Simulation summary

With HSE06+BSE, we obtain for tetragonal CHN [I4mm, #107] (under an applied pressure of 4 GPa) an electron–hole binding energy of the lowest direct excitonic state of 2.805 eV, an excitation energy of the lowest-lying bright excitonic state of 6.005 eV and a n at 589 nm including e–h interaction of 1.769.

When unstrained MoO3 (Pnma) is measured, the refractive index is 2.3. Calculations on epsilon-MoO₃ (+4.5% [100]/[010] shear strain) with HSE06+BSE yield an electron–hole binding energy of the lowest direct excitonic state of 1.110 eV, an excitation energy of the lowest-lying bright excitonic state of 2.947 eV, an optical absorption threshold at 10 per micron of 3.337 eV, a reflectance R at λ = 589 nm of 18.21 % and a n(589 nm) of 2.489.

With G0W0+BSE, we obtain for C₆HI₂N₃O₆ [C2, #5] (under an applied pressure of 1.5 GPa) an electron–hole binding energy of the lowest direct excitonic state of 2.005 eV and an excitation energy of the lowest-lying bright excitonic state of 3.297 eV.

With HSE06+BSE, we obtain for TiGeSe₄O₁₂ [P1̄, #2] an electron–hole binding energy of the lowest direct excitonic state of 1.368 eV, an excitation energy of the lowest-lying bright excitonic state of 3.345 eV and a n at 589 nm including e–h interaction of 2.045.

Calculations on AsN₉ [R3̄, #148] (cell parameters taken from SbN₉) with HSE06+BSE yield an electron–hole binding energy of the lowest direct excitonic state of 2.263 eV and an excitation energy of the lowest-lying bright excitonic state of 3.499 eV.

Calculations on C₂H₆Zn [P2₁/c, #14] with HSE06+BSE yield an electron–hole binding energy of the lowest direct excitonic state of 1.457 eV, an excitation energy of the lowest-lying bright excitonic state of 4.649 eV and a n at 589 nm including e–h interaction of 1.859.

Calculations on C₆H₄F₈N₂O₆ [P1̄, #2] ((100) in-plane biaxial strain of +0.8%) with G0W0+BSE yield an electron–hole binding energy of the lowest direct excitonic state of 5.333 eV, an excitation energy of the lowest-lying bright excitonic state of 7.129 eV and a n at 589 nm including e–h interaction of 1.459.

When TaLiO3 (R3c) is measured, the refractive index is 2.175 (single crystal, at 589 nm). Calculations on ferroelectric TaLiO₃ [R3c, #161] with HSE06+BSE yield an electron–hole binding energy of the lowest direct excitonic state of 0.546 eV and a n at 589 nm including e–h interaction of 2.295.

With HSE06+BSE, we obtain for Ti₂YLiO₆ [R3, #146] an electron–hole binding energy of the lowest direct excitonic state of 0.664 eV, an excitation energy of the lowest-lying bright excitonic state of 4.306 eV and a n at 589 nm including e–h interaction of 2.392.

Calculations on TiSHCl [R3m, #160] with HSE06+BSE yield an electron–hole binding energy of the lowest direct excitonic state of 0.356 eV, an excitation energy of the lowest-lying bright excitonic state of 1.958 eV and an optical absorption threshold at 10 per micron of 1.855 eV.

With HSE06+BSE, we obtain for Ge₂H₂Cl₄ [P2₁/c, #14] (cell parameters taken from Si₂H₂Cl₄) an electron–hole binding energy of the lowest direct excitonic state of 1.546 eV, an excitation energy of the lowest-lying bright excitonic state of 3.885 eV and a n at 589 nm including e–h interaction of 1.927.

With HSE06+BSE, we obtain for KSbF₄ [C2, #5] an electron–hole binding energy of the lowest direct excitonic state of 1.731 eV, an excitation energy of the lowest-lying bright excitonic state of 4.032 eV and a n at 589 nm including e–h interaction of 1.728.